Simulation summary

When the (010) Na2TlAs surface (space group P21/m) (t_film = 11.3 Å) is calculated with optPBE-vdW, the computed smallest direct gap is 0.799 eV.
We ran MS2 on MgIn2 (space group I4/mmm) and found that its density of states within about 0.4 eV of the Fermi level is 0.427 states/eV per atom.
We ran r2SCAN on indium-site silver in Ti5In2Bi (space group I4/mmm) (1 in every 8 substituted) and found that its density of states within about 0.4 eV of the Fermi level is 0.943 states/eV per atom.
We ran PET-OMat-S (machine-learned potential) on magnesium-site cadmium (site 2 of 5) in Mg14InSn (space group P4/mmm) (1 in every 28 substituted) and found that its substitution energy is -0.27 eV.
When the (001) ScAg2Zn surface (space group Cmcm) (t_film = 9.2 Å) is calculated with LDA, the computed band gap is 0.00 eV.
We ran PBEsol on TiWCo4 (space group P-6m2) and found that its density of states within about 0.4 eV of the Fermi level is 1.443 states/eV per atom, its spin polarisation near the Fermi level is -4.04 % and its largest spin moment on one atom is 0.589 μB.
We ran PBEsol on the (11-20) SrIn2N2 surface (space group P63/mmc) (t_film = 3.5 Å) and found that its ionization potential is 3.10 eV.
When lanthanum-site barium (12-fold site) in La4O (space group R-3m) (1 in every 28 substituted) is calculated with SOGGA, the density of states within about 0.4 eV of the Fermi level is 1.037 states/eV per atom.
We ran MACE-MPA-0 (machine-learned potential) on LiRuO3 (space group Pnma) (remark: without LO-TO splitting) and found that its highest zone-center phonon is 650 cm-1.
When a neutral W vacancy in TaWMo5 (space group I4mm) (35-atom cell) is calculated with r2SCAN, the density of states within about 0.4 eV of the Fermi level is 0.569 states/eV per atom.
When RuRhAlSi (space group F-43m) is calculated with PET-MAD-S 1.6 (machine-learned potential), the lowest optical phonon at the zone centre (negative if imaginary) is 212.2 cm⁻¹.
When Pt2NiZn (space group P4/mmm) is calculated with PBEsol+DMFT, the largest lasting moment of a d shell in the paramagnet is 0.373 μB and the largest instantaneous moment of a d shell is 1.036 μB.
We ran r2SCAN+SOC on HfZr3N4 (space group P4/mmm) and found that its density of states within about 0.2 eV of the Fermi level is 0.305 states/eV per atom.
We ran PBEsol on RuCo2CuAl4 (space group C2/m) and found that its density of states within about 0.4 eV of the Fermi level is 0.407 states/eV per atom.
We ran r2SCAN on rock-salt CdS (space group Fm-3m) and found that its median energy of the optical transitions is 5.006 eV.
We ran r2SCAN on a neutral iridium antisite on the tin site (site 2 of 3) in Sr2Ir3AgSn4 (space group P-4m2) (supercell of 30 atoms) and found that its mean outward shift of the defect site's first shell of neighbours is -0.097 Å and its largest shift of a host atom is 0.098 Å.
We ran BEEF-vdW on the (100) BaIr2As2 surface (space group I4/mmm) (t_film = 8.1 Å) and found that its density of states within about 0.2 eV of the Fermi level is 0.329 states/eV per atom.
We ran r2SCANh on a neutral O vacancy (site 2 of 4) in ZnTiNb2O8 (space group P2) (24-atom cell) and found that its computed widest gap near the Fermi level is 2.687 eV, its computed gap between filled and empty levels is 0.955 eV, its net spin moment of the cell is 2 μB and its largest spin moment on one atom is 0.647 μB.
When a neutral missing neptunium atom in Np3Se4 (space group I-43d) (supercell of 28 atoms) is calculated with PBEsol, the density of states within about 0.4 eV of the Fermi level is 2.425 states/eV per atom, the spin polarisation near the Fermi level is 98.62 %, the net spin moment of the cell is 45 μB and the largest spin moment on one atom is 3.684 μB.
We ran AM05 on Pb5SnS3Se3 (space group P3m1) and found that its computed widest gap near the Fermi level is 0.213 eV and its computed gap between filled and empty levels is 0.213 eV.
When zirconium-site titanium in Zr2Ta2WC5 (space group C2/m) (1 in every 6 substituted) is calculated with HSEsol+SOC, the density of states within about 0.4 eV of the Fermi level is 0.190 states/eV per atom.
We ran EV93 on the (110) SnGe3 surface (space group Pmm2) (10.6 Å slab, dangling bonds saturated with H) and found that its computed smallest direct gap is 1.193 eV.
When aluminum-site platinum in Ti2AlC MAX phase (1 in every 8 substituted) is calculated with HISS, the density of states within about 0.4 eV of the Fermi level is 0.328 states/eV per atom.
When the (010) BaCu2Sb2Se6 surface (space group P-1) (t_film = 13.6 Å) is calculated with r2SCAN, the computed band gap is 0.69 eV.